The N_{O}-Na_{i} complex in quartz (silica) in P3221, #154 (charge 0, atom: Na with 5 O at 2.19 to 2.64 Å, 1 N at 2.32 Å and 3 Si at 2.79 to 2.82 Å, part of the defect) was studied in PBEsol ΔSCF on r²SCAN geometries (remark: such values missed their lab check, which had only other elements), where its core-level Na 1s binding-energy shift (relative to interstitial Na at charge +1) equals -1.54 eV.